Calculated properties

H atom loss from gaseous Si(O)H(OH) to form SiO(OH); ωB97M-V//ωB97X-D3(BJ) (remark: not checked against measurements); dissociation energy at 0 K: 3.75 eV
slab model of the tetragonal ZrO2 (110) surface (P42/nmc, free-standing, 6 cation layers), indexed in a 3.6 × 3.6 × 5.2 Å basis, double-sided H2O adsorption, 4 per side per 26 Å² cell; r²SCAN on r²SCAN+rVV10 geometries (remark: the same calculation in r2SCAN+rVV10 missed its lab check); γ_surf (mean of both faces, relative to the crystal and free H2O at 0 K): -1.04 J/m^2; ΔE_ads per H2O vs. the bare slab (exothermic if negative): -1.204 eV
P substituting for Si at the coincidence interface of Si-terminated CoSi2(111) with N-terminated WC-type TaN(0001), substituting for Si 0.9 Å from the interface plane, one solute atom per 0.86 nm², matched at 7:12 surface cells, rotated by 10.9°, TaN strained by -2.2% and -2.2%; DFT-r2SCAN (remark: not checked against measurements; an idealized interface, with no sites tried inside the TaN; a lower structure may exist; the clean interface may be only metastable); energy of the segregated solute minus that of the solute on a substitutional site in bulk CoSi2: -0.07 eV
the gas-phase oxidative addition Ir(CH2CHCH2)(CO)2 + Si2H6 → Ir(CH2CHCH2)(SiH3)2(CO)2; ωB97M-V//ωB97X-D3(BJ) (remark: this method missed its lab check on transition metals' reaction enthalpies); enthalpy change of the reaction at 298 K: -127.9 kJ/mol; Gibbs free energy change for the reaction at 100 °C and 1 bar: -62.4 kJ/mol; Gibbs free energy change for the reaction at 200 °C and 1 bar: -44.6 kJ/mol; Gibbs free energy change for the reaction at 300 °C and 1 bar: -27.0 kJ/mol; Gibbs free energy change for the reaction at 400 °C and 1 bar: -9.5 kJ/mol
aniline adsorbed on amorphous SiO2 with 4.1 Si-CH3 per nm², coverage 0.69 per nm², intact; RPA@PBEsol//r²SCAN+rVV10 (remark: not checked against measurements; one small patch, and a learned potential made the glass); Ead (negative values indicate attraction to the surface): -0.61 eV
gas-phase ZrCl4⁺ production via e⁻ + ZrCl4(OH2) → ZrCl4⁺ + H2O + 2e⁻; ωB97M-V//ωB97X-D3(BJ) (remark: not checked against measurements); 0 K thermochemical limit for the reaction: 11.94 eV
rock-salt TiC (Fm-3m), N on C's site; DFT-PBEsol (remark: not checked against measurements); ΔEf at a hydrostatic volume change ΔV/V0 = -1.5%: -32 meV; ΔEf at a hydrostatic volume change ΔV/V0 = +1.5%: 32 meV; change in defect formation energy at -2% biaxial strain in the (001) plane: -70 meV; change in defect formation energy at +2% biaxial strain in the (001) plane: 61 meV; change in defect formation energy at -1% strain under uniaxial stress along [100]: -14 meV; change in defect formation energy at +1% strain under uniaxial stress along [100]: 13 meV
the gas-phase ion-pair formation e⁻ + MoCpBr2 → MoCpBr⁺ + Br⁻ + e⁻; PBE0-D3(BJ)//ωB97X-D3(BJ) (remark: not checked against measurements); 0 K thermochemical limit for the reaction: 6.59 eV